First-principles data

Formula  Case  Functional  Remark  Result
EtCp/NiSi(111) (Ni/Si-terminated)  slab area 1.54 × 10⁻¹⁴ cm² per cell  r2SCAN+rVV10//rev-vdW-DF2  not checked against measurements  mean reaction energy per adsorbate for forming the adlayer from CH4(g) and H2(g), at 0.6 nm⁻² 5.75 eV; mean reaction energy per adsorbate for forming the adlayer from CH4(g) and H2(g), at 1.3 nm⁻² 5.80 eV; mean reaction energy per adsorbate for forming the adlayer from CH4(g) and H2(g), at 1.9 nm⁻² 5.87 eV; mean reaction energy per adsorbate for forming the adlayer from CH4(g) and H2(g), at 2.6 nm⁻² 5.92 eV; mean reaction energy per adsorbate for forming the adlayer from CH4(g) and H2(g), at 3.2 nm⁻² 6.54 eV
Ru(0001) slab with a CH3C adsorbate layer  slab area 1.02 × 10⁻¹⁴ cm² per cell  RPBE//rev-vdW-DF2  -  mean reaction energy per adsorbate for forming the adlayer from CH4(g) and H2(g), at 1.0 nm⁻² 1.51 eV; mean reaction energy per adsorbate for forming the adlayer from CH4(g) and H2(g), at 2.9 nm⁻² 1.55 eV; mean reaction energy per adsorbate for forming the adlayer from CH4(g) and H2(g), at 3.9 nm⁻² 1.58 eV; mean reaction energy per adsorbate for forming the adlayer from CH4(g) and H2(g), at 5.9 nm⁻² 1.69 eV; mean reaction energy per adsorbate for forming the adlayer from CH4(g) and H2(g), at 6.9 nm⁻² 1.74 eV; mean reaction energy per adsorbate for forming the adlayer from CH4(g) and H2(g), at 7.9 nm⁻² 1.79 eV